Simulation summary

We ran r2SCAN+rVV10 on orthorhombic CH₃Cl in Cmc2₁ and found that its hole mass (along c) is 2.5 m_e, its hole mass (along b) is 2.5 m_e and its hole mass (along a) is 5.2 m_e.
When trigonal TbErCu₂O₄ in P3̄m1 is calculated with r²SCAN, the hole mass (in the ab plane) is 2.6 m_e and the hole mass (along c) is 8.9 m_e.
We ran r²SCAN on orthorhombic NaPuO₃ in Pnma and found that its hole mass (along c) is 1.8 m_e, its hole mass (along a) is 2.4 m_e and its hole mass (along b) is 4.9 m_e.
We ran r2SCAN+U+rVV10 on rhombohedral K₂MnSnI₆ in R3̄ and found that its hole mass (in the ab plane) is 2.3 m_e and its hole mass (along c) is 1.8 m_e.
We ran r²SCAN on monoclinic BaGa₂SiO₆ in C2/c and found that its hole mass (at 8° from a) is 1.8 m_e, its hole mass (at 8° from the normal to the ab plane) is 5.0 m_e and its hole mass (along b) is 7.2 m_e.
When K3AsSe4 in Pnma is calculated with r2SCAN+rVV10, the hole mass (along b) is 1.8 m_e, the hole mass (along a) is 3.7 m_e and the hole mass (along c) is 4.1 m_e.
When monoclinic Li₄PN₃ in Cc is calculated with r²SCAN, the hole mass (along b) is 1.7 m_e and the hole mass (at 2° from a) is 5.4 m_e.
We ran r²SCAN on RbAg2HfF8 in C2/m and found that its hole mass (at 4° from a) is 6.8 m_e, its hole mass (at 4° from the normal to the ab plane) is 9.1 m_e and its hole mass (along b) is 10 m_e.
When triclinic KAg₂UCl₈ in P1̄ is calculated with r2SCAN+U, the hole mass (at 11° from b) is 2.0 m_e and the hole mass (at 14° from [101]) is 6.6 m_e.
We ran r²SCAN on orthorhombic Cd₂GeO₄ in Fddd and found that its hole mass (along a) is 2.0 m_e, its hole mass (along c) is 3.0 m_e and its hole mass (along b) is 8.2 m_e.
We ran r²SCAN on orthorhombic RbCuHfSe₂S in Cmcm and found that its hole mass (along a) is 0.26 m_e, its hole mass (along c) is 0.88 m_e and its hole mass (along b) is 10 m_e.
We ran r²SCAN on tetragonal ordered Sr₀.₂₅Ca₀.₇₅S in P4/mmm and found that its hole mass (in the ab plane) is 0.84 m_e and its hole mass (along c) is 1.0 m_e.
When orthorhombic TlTm₂CuS₄ in Cmcm is calculated with r²SCAN, the hole mass (along a) is 0.61 m_e, the hole mass (along b) is 0.69 m_e and the hole mass (along c) is 2.5 m_e.
When (N2H5)2(C2N8) in P-1 is calculated with r2SCAN+rVV10, the hole mass (at 2° from a) is 1.1 m_e, the hole mass (at 10° from the normal to the ab plane) is 9.6 m_e and the hole mass (at 9° from the normal to the ac plane) is 12 m_e.
We ran r2SCAN+rVV10 on Tl2CaCdCl6 in P4mm and found that its hole mass (in the ab plane) is 6.1 m_e and its hole mass (along c) is 1.6 m_e.
We ran r2SCAN+rVV10 on triclinic C₁₃H₁₆BF₂NO₃ in P1 and found that its hole mass (along a) is 3.2 m_e.